formula	space group	system	theory	remark	result
AlCu2Ni	P4/mmm	-	RPA@r2SCAN	-	formation energy per atom -0.3 eV/atom
WB4	P63/mmc	-	r²SCAN	without LO-TO splitting	highest phonon wavenumber at q = 0 (without LO–TO splitting) 961 1/cm
IrC	P6_3/mmc	-	r²SCAN	-	electronic DOS in a window of about ±0.2 eV centered on the Fermi energy 0.752 states/eV per atom; Fermi velocity averaged over the Fermi surface 3.673 10⁵ m/s
ZnCa3N2O	P4/mmm	-	vdW-DF2	-	volume per atom 16 Å^3/atom
BaIrF6	R-3m	+1.5% biaxial strain in the (11-20) plane, other dimensions held	GGA-PBEsol	-	net magnetic moment μ 0.1 μB per atom
L12 Rh3Nb	-	-3% biaxial strain in the (111) plane, other dimensions held	HISS	without LO-TO splitting	highest phonon wavenumber at q = 0 (without LO–TO splitting) 300 1/cm
Pd6FeCoAg4	I4/mmm	-	HSE12	not the ground state	electronic DOS in a window of about ±0.4 eV centered on the Fermi energy 0.278 states/eV per atom; spin polarisation near the Fermi level -25.61 %; maximum spin magnetic moment on a single atom 3.872 μ_B
NbCdI4	C2/m	-	rVV10	-	minimum optical phonon frequency ω_min at the Γ point (imaginary modes negative) 42.14 1/cm
In2SSe2	C2/m	-	GGA-PBEsol	-	formation energy per atom -0.5 eV/atom
BiLiRb2	Cmcm	+1% biaxial strain in the (001) plane	r²SCAN	-	minimum optical phonon frequency ω_min at the Γ point (imaginary modes negative) 39.98 1/cm
Zn2Ga2O5	R3m	-1.5% biaxial strain in the (10-10) plane	DD-r2SCANH+SOC	-	theoretical Eg (direct) 4.110 eV
Zn5CdS4Se2	P3m1	at 2 GPa	r²SCAN	-	dilatation ΔV/V -2.667 %